DFT results

Compound, Symmetry, System, Functional, Result
Np2Se5, "P4_2/nmc, No. 137", -, DFT-HSE06, largest local spin magnetic moment μ_spin 3.436 μ_B
AgNi3Ru2, "Pm, No. 6", -, PET-OMat-S (machine-learned potential), atomic volume 13 Å³/atom
Ta10W, "C2/m, No. 12", "(001) surface plane, thickness t = 6.2 Å", r2SCAN+D3(BJ)-ATM, density of states N(E) averaged over approximately EF ± 0.2 eV 1.080 states/eV per atom
CoGa2Ti6, "P-62m, No. 189", "neutral point defect H_i, 27 atoms per supercell", r2SCAN+rVV10, density of states N(E) averaged over approximately EF ± 0.4 eV 1.019 states/eV per atom